Crystal & Symmetry & Case & Functional & Remark & Result \\
\hline
BN & F-43m & Fe on B's site, charge 0, spin 5/2, about Td symmetry, nucleus: B with 4 N at 1.54 to 1.57 Å, 5.13 Å from the atom with the most spin, mean of 12 alike & HSE06 & - & ¹¹B nuclear quadrupole coupling eQV_zz/h 0.12 MHz; N↑ − N↓ in the atom's Voronoi cell 0.001 electrons; local p-channel spin population (PAW-sphere projection) 0.001 electrons \\
CuAu-I ordered As$_2$GaIn & P-4m2, #115 & Rh$_{Ga}$ defect, total spin moment of 1 μB in the +1 charge state and 2 μB in the 0 charge state & DD-r²SCAN + one-dimensional multiphonon theory with HSE06 coupling & the spin is unsure; from an extrapolated curve; such values missed their lab check badly, and real capture can be far faster & direct multiphonon hole capture cross-section at 300 K, charge state 0 9.7e-15 cm² \\